DFT results

compound  symmetry  system  functional  result
orthorhombic palladium indium germanide (Pd4InGe)  No. 26  -  DFT-r2SCAN  ΔHf -0.53 eV per atom
trigonal AlGeTe3  No. 162  temperature: 600, carriers: electrons, doping: 19  phonons at Γ and the response to a field (r²SCAN+rVV10)  static permittivity entered in the AMSET transport calculation 14.1; effective POP energy 30 meV
tetragonal sodium gold fluoride (NaAuF4)  No. 140  -  PBE0  optical permittivity ε_opt 2.29; frequency of the softest optical mode at the Brillouin-zone center 51 cm⁻¹; wavenumber of the highest vibrational mode at the Brillouin zone center with TO–LO splitting 639 cm⁻¹
Ca  Im-3m  -  phonons alone in r²SCAN, at 300 K  electronic mean free path ℓ at room temperature 15.7 nm; r2SCAN electron-phonon resistivity at room temperature, SOC-corrected where applicable 9.06 μΩ cm
monoclinic TaNbO2N2  No. 4  -  DFT-r2SCAN  net magnetic moment μ 0.00 Bohr magnetons per atom
B1 RaS  -  -  r²SCAN+rVV10  ΔHf -2.29 eV per atom
hexagonal Mg-Zr-Sn compound MgZr6Sn  No. 187  -  DFT-r2SCAN  net magnetic moment μ 0.00 Bohr magnetons per atom
rhombohedral Ti-Nb-Mo compound TiNb4Mo3  No. 166  -  DFT-PBEsol  bulk modulus K 206 GPa
rock-salt YSb  Fm-3m  -  Ziman's formula (on r²SCAN's electron-phonon coupling, with PBEsol's spin-orbit correction)  relative increase in electron-phonon resistivity with temperature at room temperature in r²SCAN (spin-orbit correction included, if any) 0.359 % per K
orthorhombic titanium tungsten oxide (Ti3W2O12)  No. 60  -  DFT-r2SCAN  density 4.18 g/cm3; energy relative to competing phases 106 meV/atom; cohesion energy 6.51 eV per atom
monoclinic Cu2CdSiSeS3  No. 8  -  DFT-r2SCAN  density 4.63 g/cm3; energy relative to competing phases 14 meV/atom; cohesion energy 3.71 eV per atom
monoclinic CaFeTeO6  No. 5  -  DFT-r2SCAN  Λ at κ_cum/κL = 0.5 (r2SCAN phonon BTE, 300 K) 27.5 nm; four-phonon (4ph) share of scattering among the phonons responsible for heat transport at room temperature from the Peierls–Boltzmann equation in r2SCAN 3.6 %
orthorhombic Ti-Ta-Mo compound TiTa6Mo5  No. 65  -  r²SCAN+rVV10  V/N 16.6 Å^3/atom
tetragonal Fe5GeB2  No. 140  (112) face  r²SCAN+rVV10  surface energy γ 2.40 J/m2
monoclinic copper beryllium gallium selenide (CuBeGaSe3)  No. 8  -  DD-RSH-CAM with spin-orbit coupling  calculated DD-RSH-CAM direct–fundamental gap difference Eg,dir − Eg 0.00 eV
monoclinic scandium zirconium telluride (ScZr2Te4)  No. 12  -  r²SCAN+rVV10  rigidity modulus 35 GPa; elastic modulus 89 GPa